The metal atom (of those within 4 Å) whose 1s level changes most at interstitial H (charge +1) in amorphous InGaZnO4 (cooled at 270 K/ps) was studied in LAK on r2SCAN geometries (remark: such values missed their lab check; a learned potential made the glass; some sites include a lasting rearrangement of the glass), where its ⁶⁷Zn nuclear quadrupole coupling constant C_Q (mean absolute value, 12 sites with Zn in that position) equals 35.0 MHz, its min abs(C_Q) of ⁶⁷Zn over 12 sites where the atom is Zn equals 16.5 MHz, its 12-site maximum of the magnitude of C_Q = eQV_zz/h for Zn-67 where the atom in question is Zn equals 52.8 MHz, its standard deviation (1σ) of the magnitude of the ⁶⁷Zn quadrupolar coupling constant C_Q over 12 Zn sites equals 12.2 MHz, its size of the quadrupole coupling C_Q of ⁶⁷Zn (mean over the 4 sites where it's bonded to 3 O) equals 49.0 MHz and its size of the quadrupole coupling C_Q of ⁶⁷Zn (mean over the 7 sites where it's bonded to 4 O) equals 29.6 MHz.